DFT results

Within PET-OMat-S (machine-learned potential), keatite (SiO2) (P43212) (+3.6% shear strain between [001] and [110]) is found to have an E(ε) − E(0) of 1.727 meV per atom and a shear stress τ of 1.107 GPa.
Within MACE-MPA-0 (machine-learned potential), W2B (I4/mcm) ([001] axis strained uniaxially by -0.75%) is found to have an E(ε) − E(0) of 0.729 meV per atom and a uniaxial stress (tension positive) of -2.542 GPa.